formula  symmetry  system  theory  remark  ΔHf (EF = E_VBM + Eg/2) [eV]
Mg2Al2Se5  P-3m1  Se_i defect, growth conditions giving the lowest defect formation energy  r2SCAN+rVV10 with HSE06 band edges  -  2.18
Tl4SiS4  Cc  Si vacancy, in the growth that favours it most  r2SCAN+rVV10 with HSE06 band edges  further charges may be stable  0.51
LiN3  C2/m  O on N's site, site 4i at 0.38 0 0.26, in equilibrium with the phases into which the crystal would decompose  r2SCAN with HSE06 band edges  -  3.46
ordered Cd0.5Zn0.5Te  I-42d  Li_Cd defect, growth conditions giving the lowest defect formation energy  r2SCAN+rVV10 with HSE06 band edges  -  -0.02
Sr3P6O6N8  P-3  H_i defect, growth conditions giving the lowest defect formation energy  r2SCAN with HSE06 band edges  -  1.56
ordered ZnSe0.75S0.25  R3m  N_S defect, growth conditions giving the lowest defect formation energy  r2SCAN with HSE06 band edges  -  1.67
BiSb3Te6  R3m  V_Sb defect, 3a site at x = 0, y = 0, z = 0.6, growth conditions giving the lowest defect formation energy  r2SCAN+rVV10 with HSE06 band edges  -  -0.15
sphalerite (zinc(II) sulfide)  -  As_S defect, growth conditions giving the lowest defect formation energy  r2SCAN with HSE06 band edges  -  0.83